Simulation summary

formula & symmetry & method & N(E) within ~0.4 eV of E$_F$ [states/eV per atom] \\
\hline
Al$_9$NiTi$_2$ & P-1 & BEEF-vdW & 0.490 \\